First-principles data

- VZnAlGa in I4̄m2, no. 119, 1 + 1 superlattice: PET-OMAD-S (machine-learned potential) polycrystalline shear modulus in the Voigt-Reuss-Hill approximation 79.26 GPa, modulus of elasticity (Hill average) 196.7 GPa, elastic stiffness coefficient c11 209.7 GPa, elastic stiffness coefficient c12 110.3 GPa, elastic stiffness coefficient c13 71.27 GPa, elastic stiffness coefficient c33 215.4 GPa
- AlAg in P6̄m2, no. 187, 1 + 1 superlattice: EAM (force field) (remark: doubtful: it relaxed to a cell whose proportions differ from the given one's by over 8%) polycrystalline shear modulus in the Voigt-Reuss-Hill approximation 31.08 GPa, modulus of elasticity (Hill average) 85.05 GPa, VRH Poisson's ratio 0.368, speed of sound (longitudinal, polycrystalline) 4.735 km s⁻¹, isotropic aggregate V_S 2.163 km s⁻¹, Θ_D (elastic) 283.1 K
- Zn₃Ir₃Co₂ in Pmmn, no. 59, 2 + 2 superlattice: MACE-MPA-0 (machine-learned potential) polycrystalline shear modulus in the Voigt-Reuss-Hill approximation 77.21 GPa, modulus of elasticity (Hill average) 203.4 GPa, VRH Poisson's ratio 0.317, speed of sound (longitudinal, polycrystalline) 4.564 km s⁻¹, isotropic aggregate V_S 2.363 km s⁻¹, Θ_D (elastic) 331.8 K
- MoCr₅AlGa in Pmm2, no. 25, 1 + 1 superlattice: MACE-MPA-0 (machine-learned potential) polycrystalline shear modulus in the Voigt-Reuss-Hill approximation 104.3 GPa, modulus of elasticity (Hill average) 262.3 GPa, highest Gamma-point phonon wavenumber of the calculated cell 363.7 1/cm, VRH Poisson's ratio 0.257, speed of sound (longitudinal, polycrystalline) 6.599 km s⁻¹, isotropic aggregate V_S 3.772 km s⁻¹
- ordered BiSeI₀.₅Cl₀.₅ in P3m1, no. 156, 1 + 1 superlattice: r2SCAN+D3(BJ) polycrystalline shear modulus in the Voigt-Reuss-Hill approximation 12.29 GPa, modulus of elasticity (Hill average) 31.29 GPa, VRH Poisson's ratio 0.273
- GdTi₂Ir₂ in I4/mmm, no. 139: MACE-MPA-0 (machine-learned potential) polycrystalline shear modulus in the Voigt-Reuss-Hill approximation 35.35 GPa, modulus of elasticity (Hill average) 97.55 GPa, elastic stiffness coefficient c11 176.5 GPa, elastic stiffness coefficient c12 110.3 GPa, elastic stiffness coefficient c13 115.0 GPa, elastic stiffness coefficient c33 183.3 GPa
- Ta3FeNi in Cmmm, 1 + 1 superlattice: EAM (force field) polycrystalline shear modulus in the Voigt-Reuss-Hill approximation 33.52 GPa, modulus of elasticity (Hill average) 92.99 GPa, VRH Poisson's ratio 0.387, speed of sound (longitudinal, polycrystalline) 3.537 km s⁻¹, isotropic aggregate V_S 1.518 km s⁻¹, Θ_D (elastic) 207.1 K
- ordered CuCNSe₀.₅S₀.₅ in Pm, no. 6, 1 + 1 superlattice: PET-OMAD-S (machine-learned potential) polycrystalline shear modulus in the Voigt-Reuss-Hill approximation 15.86 GPa, modulus of elasticity (Hill average) 42.99 GPa, VRH Poisson's ratio 0.355, speed of sound (longitudinal, polycrystalline) 4.565 km s⁻¹, isotropic aggregate V_S 2.165 km s⁻¹, Θ_D (elastic) 277.8 K
- Au₃GaTe₂Se₂ in Cm, no. 8, 2 + 2 superlattice: PET-OMat-S (machine-learned potential) polycrystalline shear modulus in the Voigt-Reuss-Hill approximation 12.08 GPa, modulus of elasticity (Hill average) 33.85 GPa, VRH Poisson's ratio 0.401, speed of sound (longitudinal, polycrystalline) 3.042 km s⁻¹, isotropic aggregate V_S 1.236 km s⁻¹, Θ_D (elastic) 136.9 K
- TiNbCo2Cu2 in P-3m1: MACE-MPA-0 (machine-learned potential) polycrystalline shear modulus in the Voigt-Reuss-Hill approximation 33.85 GPa, modulus of elasticity (Hill average) 94.90 GPa, elastic stiffness coefficient c11 266.5 GPa, elastic stiffness coefficient c12 139.4 GPa, elastic stiffness coefficient c13 87.84 GPa, elastic stiffness coefficient c33 285.5 GPa
- SrNiCuAu in Pm, no. 6, 1 + 1 superlattice: PET-OMat-S (machine-learned potential) polycrystalline shear modulus in the Voigt-Reuss-Hill approximation 23.90 GPa, modulus of elasticity (Hill average) 63.24 GPa, VRH Poisson's ratio 0.323, speed of sound (longitudinal, polycrystalline) 3.394 km s⁻¹, isotropic aggregate V_S 1.736 km s⁻¹, Θ_D (elastic) 208.9 K
- Mn₂CoNiSi₂ in Pmc2₁, no. 26, 1 + 1 superlattice: PET-OMat-S (machine-learned potential) polycrystalline shear modulus in the Voigt-Reuss-Hill approximation 84.30 GPa, modulus of elasticity (Hill average) 214.2 GPa, highest Gamma-point phonon wavenumber of the calculated cell 423.3 1/cm, VRH Poisson's ratio 0.270, speed of sound (longitudinal, polycrystalline) 6.387 km s⁻¹, isotropic aggregate V_S 3.584 km s⁻¹
- Hf2Au2InGa in R3m, 2 + 2 superlattice: PBEsol polycrystalline shear modulus in the Voigt-Reuss-Hill approximation 56.45 GPa, modulus of elasticity (Hill average) 148.3 GPa, VRH Poisson's ratio 0.313, speed of sound (longitudinal, polycrystalline) 4.071 km s⁻¹, isotropic aggregate V_S 2.123 km s⁻¹, Θ_D (elastic) 257.7 K
- Hf₄GaGe in P4/mbm, no. 127, 2 + 2 superlattice: PET-MAD-S 1.6 (machine-learned potential) polycrystalline shear modulus in the Voigt-Reuss-Hill approximation 73.98 GPa, modulus of elasticity (Hill average) 181.7 GPa, VRH Poisson's ratio 0.228, speed of sound (longitudinal, polycrystalline) 4.136 km s⁻¹, isotropic aggregate V_S 2.455 km s⁻¹, Θ_D (elastic) 301.7 K
- LaYFe₂C₄ in P1, no. 1, 1 + 1 superlattice: SevenNet-0 (machine-learned potential) polycrystalline shear modulus in the Voigt-Reuss-Hill approximation 54.69 GPa, modulus of elasticity (Hill average) 146.4 GPa, highest Gamma-point phonon wavenumber of the calculated cell 1210 1/cm, VRH Poisson's ratio 0.338, speed of sound (longitudinal, polycrystalline) 6.033 km s⁻¹, isotropic aggregate V_S 2.984 km s⁻¹
- Sr₂RuNbO₆ in Fm3̄m, no. 225: SevenNet-l3i5 (machine-learned potential) polycrystalline shear modulus in the Voigt-Reuss-Hill approximation 64.39 GPa, modulus of elasticity (Hill average) 171.7 GPa, elastic stiffness coefficient c11 303.2 GPa, elastic stiffness coefficient c12 105.3 GPa, elastic stiffness coefficient c44 47.97 GPa, VRH Poisson's ratio 0.333
- TaVIr₂ in P4/mmm, no. 123, 1 + 1 superlattice: PET-OMat-S (machine-learned potential) polycrystalline shear modulus in the Voigt-Reuss-Hill approximation 120.3 GPa, modulus of elasticity (Hill average) 312.9 GPa, elastic stiffness coefficient c11 455.2 GPa, elastic stiffness coefficient c12 139.8 GPa, elastic stiffness coefficient c13 184.3 GPa, elastic stiffness coefficient c33 424.1 GPa
- VCoSiGe in Pmm2, no. 25, 1 + 1 superlattice: PET-OMat-S (machine-learned potential) polycrystalline shear modulus in the Voigt-Reuss-Hill approximation 93.30 GPa, modulus of elasticity (Hill average) 232.2 GPa, highest Gamma-point phonon wavenumber of the calculated cell 399.1 1/cm, VRH Poisson's ratio 0.244, speed of sound (longitudinal, polycrystalline) 6.420 km s⁻¹, isotropic aggregate V_S 3.735 km s⁻¹
- SrAlBi₂ in P4/mmm, no. 123: PET-MAD-S 1.6 (machine-learned potential) polycrystalline shear modulus in the Voigt-Reuss-Hill approximation 15.62 GPa, modulus of elasticity (Hill average) 41.52 GPa, elastic stiffness coefficient c11 54.45 GPa, elastic stiffness coefficient c12 40.84 GPa, elastic stiffness coefficient c13 28.57 GPa, elastic stiffness coefficient c33 59.76 GPa
- ordered Ba₀.₅Sr₀.₅Ag₂Al in Amm2, no. 38, 1 + 1 superlattice: PET-OMat-S (machine-learned potential) polycrystalline shear modulus in the Voigt-Reuss-Hill approximation 10.94 GPa, modulus of elasticity (Hill average) 29.76 GPa, highest Gamma-point phonon wavenumber of the calculated cell 255.8 1/cm, VRH Poisson's ratio 0.360, speed of sound (longitudinal, polycrystalline) 2.946 km s⁻¹, isotropic aggregate V_S 1.377 km s⁻¹
- ordered PtPdNiAl₀.₅Ga₀.₅ in Pmmm, no. 47, 1 + 1 superlattice: PET-OMat-S (machine-learned potential) polycrystalline shear modulus in the Voigt-Reuss-Hill approximation 67.34 GPa, modulus of elasticity (Hill average) 179.9 GPa, VRH Poisson's ratio 0.336, speed of sound (longitudinal, polycrystalline) 4.718 km s⁻¹, isotropic aggregate V_S 2.345 km s⁻¹, Θ_D (elastic) 326.2 K
- Pd6CuAuIn2 in P-1, 2 + 2 superlattice: MACE-MPA-0 (machine-learned potential) polycrystalline shear modulus in the Voigt-Reuss-Hill approximation 40.28 GPa, modulus of elasticity (Hill average) 109.6 GPa, VRH Poisson's ratio 0.361, speed of sound (longitudinal, polycrystalline) 4.008 km s⁻¹, isotropic aggregate V_S 1.870 km s⁻¹, Θ_D (elastic) 247.4 K
- Ti₂MoCo in P4/mmm, no. 123: MACE-MPA-0 (machine-learned potential) polycrystalline shear modulus in the Voigt-Reuss-Hill approximation 40.83 GPa, modulus of elasticity (Hill average) 112.9 GPa, elastic stiffness coefficient c11 237.7 GPa, elastic stiffness coefficient c12 124.5 GPa, elastic stiffness coefficient c13 119.4 GPa, elastic stiffness coefficient c33 241.0 GPa
- ordered Cd₀.₅Hg₀.₅Se in P4̄m2, no. 115, 1 + 1 superlattice: CHGNet 0.3.0 (machine-learned potential) polycrystalline shear modulus in the Voigt-Reuss-Hill approximation 3.91 GPa, modulus of elasticity (Hill average) 11.38 GPa, VRH Poisson's ratio 0.455, speed of sound (longitudinal, polycrystalline) 2.698 km s⁻¹, isotropic aggregate V_S 0.779 km s⁻¹, Θ_D (elastic) 84.81 K
- Pd₄Au in Immm, no. 71: MACE-MPA-0 (machine-learned potential) polycrystalline shear modulus in the Voigt-Reuss-Hill approximation 44.31 GPa, modulus of elasticity (Hill average) 120.5 GPa, highest Gamma-point phonon wavenumber of the calculated cell 175.2 1/cm, VRH Poisson's ratio 0.359, speed of sound (longitudinal, polycrystalline) 3.957 km s⁻¹, isotropic aggregate V_S 1.854 km s⁻¹
- TaCuNiPd in Pmm2, no. 25, 2 + 2 superlattice: PET-OMat-S (machine-learned potential) polycrystalline shear modulus in the Voigt-Reuss-Hill approximation 68.15 GPa, modulus of elasticity (Hill average) 183.1 GPa, VRH Poisson's ratio 0.343, speed of sound (longitudinal, polycrystalline) 4.814 km s⁻¹, isotropic aggregate V_S 2.351 km s⁻¹, Θ_D (elastic) 327.9 K
- B19 TiAu: HSE06 (remark: doubtful) polycrystalline shear modulus in the Voigt-Reuss-Hill approximation 57.47 GPa, modulus of elasticity (Hill average) 152.0 GPa, VRH Poisson's ratio 0.323, speed of sound (longitudinal, polycrystalline) 4.276 km s⁻¹, isotropic aggregate V_S 2.187 km s⁻¹, Θ_D (elastic) 284.1 K
- W2RhAg in P4/mmm: PET-MAD-S 1.6 (machine-learned potential) polycrystalline shear modulus in the Voigt-Reuss-Hill approximation 70.26 GPa, modulus of elasticity (Hill average) 191.2 GPa, elastic stiffness coefficient c11 289.6 GPa, elastic stiffness coefficient c12 273.6 GPa, elastic stiffness coefficient c13 141.5 GPa, elastic stiffness coefficient c33 370.0 GPa
- Co₁₀CuPd in P6̄m2, no. 187, 1 + 1 superlattice: EAM (force field) polycrystalline shear modulus in the Voigt-Reuss-Hill approximation 59.30 GPa, modulus of elasticity (Hill average) 159.8 GPa, elastic stiffness coefficient c11 249.9 GPa, elastic stiffness coefficient c12 150.4 GPa, elastic stiffness coefficient c13 114.7 GPa, elastic stiffness coefficient c33 311.2 GPa
- ordered SrSe₀.₂₅S₀.₂₅Te₀.₅ in Pmm2, no. 25: PET-OMat-S (machine-learned potential) polycrystalline shear modulus in the Voigt-Reuss-Hill approximation 23.76 GPa, modulus of elasticity (Hill average) 58.61 GPa, highest Gamma-point phonon wavenumber of the calculated cell 188.1 1/cm, VRH Poisson's ratio 0.233, speed of sound (longitudinal, polycrystalline) 3.936 km s⁻¹, isotropic aggregate V_S 2.322 km s⁻¹
- Co₈FeAg in P2/m, no. 10, 1 + 1 superlattice: EAM (force field) polycrystalline shear modulus in the Voigt-Reuss-Hill approximation 50.63 GPa, modulus of elasticity (Hill average) 137.1 GPa, VRH Poisson's ratio 0.354, speed of sound (longitudinal, polycrystalline) 5.031 km s⁻¹, isotropic aggregate V_S 2.392 km s⁻¹, Θ_D (elastic) 350.7 K
- LiHg₂InSe₂S₂ in C2, no. 5, 1 + 1 superlattice: MACE-MPA-0 (machine-learned potential) polycrystalline shear modulus in the Voigt-Reuss-Hill approximation 14.71 GPa, modulus of elasticity (Hill average) 38.90 GPa, highest Gamma-point phonon wavenumber of the calculated cell 342.2 1/cm, VRH Poisson's ratio 0.322, speed of sound (longitudinal, polycrystalline) 3.120 km s⁻¹, isotropic aggregate V_S 1.599 km s⁻¹